an O vacancy near the interface of amorphous Al2O3 on amorphous InGa3Zn2O8 (3.2 Å into the amorphous Al2O3 from interface 1, at a site bonded to 4 Al) was studied in HSE (remark: one site in one model; shallow levels aren't counted; a lower structure may be missing), where its stable charge across the gap of amorphous InGa3Zn2O8 equals 2 e.